DFT results

Y2LuAlS6 [R3], on the lattice of Y2ScAlS6 by HSE06 -> calculated band gap 3.14 eV
monoclinic NbSeS [Pm, monoclinic] by HSE06+D3(BJ) -> calculated band gap 0.00 eV